{"compound": "RuSi (ruthenium monosilicide)", "space_group": "Pm-3m", "system": "Mo-for-Ru substitution (Mo_Ru)", "method": "r2SCAN meta-GGA", "Bader charge on Mo [e]": 0.00, "local magnetic moment on Mo [Bohr magnetons]": 0, "relaxation volume ΔV_rel [Å³]": 1.7, "shortest Mo-Si interatomic distance [Å]": 2.52, "shortest Mo-Ru interatomic distance [Å]": 2.98}
{"compound": "bare Mo(110) slab", "system": "surface Mo atom (bonded to 10 Mo, and to C and Co of the adsorbate; level with the adsorbate-free surface's top heavy atom) beside the adsorbed product of the step CCTBA → CO* + C11H10Co2O5* (CCTBA dissociates at its Co-C bond), adsorbed at a surface density of 0.89 × 10¹⁴ per cm²", "method": "r²SCAN on r²SCAN+rVV10 geometries", "remark": "the product may have lower forms", "Mo Bader charge (ground state) [e]": 0.34, "Bader charge of Mo with the core hole (hole charge included) [e]": -0.15}
{"compound": "amorphous WO3 with one added Mo atom", "system": "charge q = +6, average of all cells", "method": "r2SCAN meta-GGA", "remark": "a learned potential made the glass", "Bader charge of Mo at the start of migration [e]": 2.80, "total spin magnetic moment at the initial NEB endpoint [Bohr magnetons]": 0.0, "closest-atom distance from Mo at the starting site for migration [Å]": 1.71, "glass strain energy at the initial minimum of the migration path [eV]": 12.23}
{"compound": "bixbyite Y2O3(111) fluorinated to 3.1 bridge-bonded F atoms nm⁻²", "system": "Mo atom (in ClMoO2; bonded to 2 O and Cl, and to O of the surface) of reacted MoO2Cl2 (split into ClMoO2 (on O and Y) and Cl (on Y)), adsorbed at a surface density of 0.52 × 10¹⁴ per cm²", "method": "r²SCAN on r²SCAN+rVV10 geometries", "remark": "other products may be lower", "Mo Bader charge (ground state) [e]": 2.52}